When NaSnP [No. 156] is calculated with r²SCAN, the energy of formation is -0.39 eV/atom.
When Sr2IrNi [R3m] is calculated with r2SCAN+D3(BJ), the energy of formation is -0.17 eV/atom.
When AgCuPbSiTe4 [I-4] is calculated with PET-OMat-S (machine-learned potential), the energy of formation is -0.13 eV/atom.
When Rb2Ra2O3 [No. 12] is calculated with LDA, the energy of formation is -2.02 eV/atom.
We ran PBEsol on HfMo2NbN4 [No. 25] and found that its energy of formation is -1.01 eV/atom.
We ran r²SCAN on Ti4GaN2S [No. 187] and found that its energy of formation is -1.54 eV/atom.
When BaLaPd2Sb2 [No. 164] is calculated with HSE06 (remark: doubtful: it includes the strain energy of another functional's geometry), the energy of formation is -1.26 eV/atom.
When Na2SnF6 [P-31m] is calculated with PBEsol, the energy of formation is -2.69 eV/atom.
When PbGe7 [No. 25] is calculated with PBEsol, the energy of formation is 0.10 eV/atom.
We ran HSE06 on Sc6ZnHg2Al3 [No. 65] and found that its energy of formation is -0.48 eV/atom.
We ran PBEsol on VRhGa [I4mm] and found that its energy of formation is -0.45 eV/atom.
We ran PBEsol on TiPtNiZn [I-4m2] and found that its energy of formation is -0.65 eV/atom.
When Ag2SnSb [No. 160] is calculated with LDA (remark: doubtful: it includes the strain energy of another functional's geometry), the energy of formation is 0.11 eV/atom.
We ran PBEsol on Ca3HgF8 [No. 221] and found that its energy of formation is -3.33 eV/atom.
When barium aluminum tantalate [No. 225] is calculated with LDA, the energy of formation is -3.42 eV/atom.
We ran PET-OMAD-S (machine-learned potential) on Hf2Nb2C3N [No. 47] and found that its energy of formation is -1.05 eV/atom.
When Li2ZnSi [No. 216] is calculated with PET-OMat-S (machine-learned potential), the energy of formation is -0.28 eV/atom.
When SrLaYAg [No. 99] is calculated with r²SCAN, the energy of formation is -0.09 eV/atom.
When MgScAg2 [No. 225] is calculated with rSCAN, the energy of formation is -0.28 eV/atom.
When Hg4S2SeTe [No. 8] is calculated with LDA (remark: doubtful: it includes the strain energy of another functional's geometry), the energy of formation is -0.20 eV/atom.
When MgBiO3 [R3] is calculated with r²SCAN, the energy of formation is -1.78 eV/atom.
When Zr3CoNi2Ga3 [P-62m] is calculated with BEEF-vdW, the energy of formation is -0.59 eV/atom.
We ran PET-OMat-S (machine-learned potential) on Sr2Pt2Al [No. 71] and found that its energy of formation is -0.87 eV/atom.
We ran r²SCAN on Cs4BeBi2 [No. 166] and found that its energy of formation is -0.44 eV/atom.